Simulation summary

ZnRhCoNb [F-43m]
functional: r2SCAN
mean Bader atomic volume of niobium: 13.0 Å³
mean Bader atomic volume of cobalt: 13.0 Å³
mean Bader atomic volume of rhodium: 17.9 Å³
mean Bader atomic volume of zinc: 11.8 Å³